DFT results

Within AM05, AlGa$_{3}$In$_{2}$P$_{4}$Sb$_{2}$ [#8] (remark: doubtful: it includes the strain energy of another functional's geometry) is found to have a formation energy referenced to the Cm phases of In$_{5}$AlP$_{4}$Sb$_{2}$ and Ga$_{5}$AlP$_{4}$Sb$_{2}$ of 10.59 meV per atom.